DFT results

Compound & Symmetry & System & Theory & Remark & Result \\
\hline
AsGaInSb & P3m1 & sulfur substitutional on arsenic (SAs), 1 in every 9 substituted & PBE & - & density of states within about 0.4 eV of the Fermi level 0.142 states/eV per atom \\
Hf$_{2}$N$_{4}$TiZr$_{3}$ & Cm & - & PBE & - & density of states within about 0.4 eV of the Fermi level 0.559 states/eV per atom \\
HgKSb & P$\bar{6}$m2 & indium substitutional on mercury (InHg), 1 in every 8 substituted & r²SCAN & doubtful & density of states within about 0.4 eV of the Fermi level 0.145 states/eV per atom \\
rutile germanium dioxide(100) & P4$_{2}$/mnm & slab thickness = 8.9 Å & PBEsol & - & surface energy 1.07 J/m² \\
YSc2N3 & I4/mmm & Pb substituting for Sc, 1 in 10 & PBEsol & - & lattice constant a 3.297 Å; lattice constant c 13.91 Å; mean distance from the doped site to its 6 nearest neighbours 2.473 Å; change in volume per atom 2.342 % \\
AlAsGaN(11$\bar{2}$0) & R3m & slab thickness = 5.4 Å & PBE+D3 & - & ionization energy 5.02 eV \\
TaNbC2 & P1 & - & r²SCAN & - & density of states within about 0.4 eV of the Fermi level 0.321 states/eV per atom \\
L12-ordered Fe$_{3}$Pt(111) & - & slab thickness = 6.5 Å & r²SCAN & - & density of states within about 0.2 eV of the Fermi level 1.101 states/eV per atom; spin polarisation near the Fermi level -78.15 %; largest spin moment on one atom 3.119 μB \\
nevskite (bismuth monoselenide) & - & molybdenum substitutional on bismuth (MoBi) (site 1 of 3), 1 in every 18 substituted & rev-vdW-DF2 & doubtful: the moment doesn't fit the electron count, so bands are partly filled on this k-mesh & net spin moment of the cell 3.222 μB; largest spin moment on one atom 2.427 μB \\
AlO$_{6}$ScY$_{2}$(11$\bar{2}$0) & P$\bar{6}$m2 & slab thickness = 3.5 Å & r²SCAN & - & electron affinity 2.03 eV \\
AlB$_{3}$N$_{4}$ & P3m1 & - & PBEsol & - & volume 7.0 Å³ per atom \\
Al3AsSb2 & P-4m2 & - & PBE & - & lattice constant a 4.293 Å; lattice constant c 18.17 Å \\
MoO$_{6}$SnSr(11$\bar{2}$0) & P312 & slab thickness = 5.3 Å & PBEsol & - & mean distance to the nearest neighbour 1.918 Å; distance between the film's outermost nuclei 6.213 Å; shortest distance between two atoms 1.685 Å \\
matlockite-type BrFPb(100) & - & slab thickness = 10.4 Å & HSE06@PBE & - & calculated band gap 3.76 eV \\
Al$_{2}$CS & R3m & - & PET-MAD-S 1.6 (machine-learned potential) & without LO-TO splitting & highest zone-center phonon 742 cm⁻¹ \\
Ba$_{2}$O$_{6}$SnTi & Fm$\bar{3}$m & - & LDA & - & mean electronic relative permittivity 5.274; long-wavelength refractive index (mean over directions) 2.296; birefringence (extraordinary less ordinary index) 0.000 \\
As$_{2}$Ga$_{3}$Sb(010) & Imm2 & slab thickness = 6.3 Å & AM05 & doubtful: it includes the strain energy of another functional's geometry & surface energy 0.63 J/m² \\
GaIn$_{2}$N$_{5}$Sc$_{2}$ & Cm & neutral vacancy on the nitrogen sublattice (VN) (site 2 of 5), 30-site supercell, all Δμ = 0 relative to the elemental phases & PBEsol & - & formation energy 2.51 eV \\
rhodium trifluoride (RhF$_{3}$) & R$\bar{3}$c & neutral oxygen interstitial defect (O$_{i}$), Rh-rich limit, 32-atom supercell & PBEsol & - & formation energy 2.02 eV \\
PbS$_{2}$Sn & P4/mmm & - & LDA & - & volume 23.8 Å³ per atom \\
scandium chloride (ScCl$_{3}$) & R$\bar{3}$ & neutral vacancy on the scandium sublattice (VSc), (0001)-oriented, in-plane biaxial strain of +1.5%, supercell size 32 atoms & PBE & - & net spin moment of the cell 3 μB; largest spin moment on one atom 0.508 μB \\
Ta$_{3}$W$_{4}$ & R3 & neutral vacancy on the tungsten sublattice (VW) (site 2 of 2), W-rich limit, 35-atom supercell & r²SCAN+D3(BJ) & - & formation energy 4.40 eV \\
BiAsSb6Se12 & Pm & - & PBE+D3(BJ) & - & density 6.261 g/cm³; mean distance to the nearest neighbour 2.790 Å; lattice constant a 6.960 Å; lattice constant b 4.006 Å; lattice constant c 18.81 Å; β of the conventional cell 97.05 ° \\
AlAsInP & P3m1 & neutral vacancy on the aluminum sublattice (VAl), 36-site supercell, all Δμ = 0 relative to the elemental phases & optB86b-vdW & doubtful: it includes the strain energy of another functional's geometry & formation energy 3.67 eV \\
MgSbSe$_{3}$ & R$\bar{3}$ & two-dimensional crystal, 3-layer slab & HSE06 & - & electron affinity 4.75 eV \\
Ag$_{5}$Co$_{2}$Pd$_{2}$Sn$_{3}$ & P3m1 & - & PBEsol & - & density of states within about 0.4 eV of the Fermi level 0.588 states/eV per atom; spin polarisation near the Fermi level -44.03 %; largest spin moment on one atom 1.730 μB \\
boron arsenide (BAs) & - & silicon substitutional on boron (SiB) in a sheet, 1 in every 16 substituted & PBE & - & net spin moment of the cell 1 μB; largest spin moment on one atom 0.144 μB \\
In2Ga2P3Bi & Cm & - & PBEsol & - & shortest distance between two atoms 2.365 Å \\
Cd2Zn3S4Se & R3m & - & PET-OMat-S+D3(BJ) (machine-learned potential) & - & lowest optical phonon at the zone centre (negative if imaginary) 31.16 cm⁻¹ \\
CrGe$_{2}$Si$_{2}$W(010) & Amm2 & slab thickness = 4.6 Å & r²SCAN & doubtful & density of states within about 0.2 eV of the Fermi level 0.665 states/eV per atom \\
potassium hexafluoroarsenate (KAsF$_{6}$) & R$\bar{3}$ & (11$\bar{2}$0) facet, slab thickness = 11.1 Å & PBEsol & - & electron affinity 4.52 eV \\
Hf$_{6}$SSe$_{14}$Ta$_{2}$Te & - & two-dimensional crystal & PBE & - & energy of mixing from Hf3TaSSe7 and Hf3TaTeSe7 as such sheets -0.023 meV/atom \\